First-principles data

r2SCAN predicts that pseudobrookite-type TiSc2O5 has a G of 70 GPa and a Young's modulus of 185 GPa.

r2SCAN gives RhRa2H6 (Fm-3m) a density ρ of 6.60 g/cc, a ΔE vs. competing phases of -18 meV/atom, an energy of cohesion of 3.06 eV atom⁻¹ and a density of states at the Fermi energy of 0.15 per eV per atom.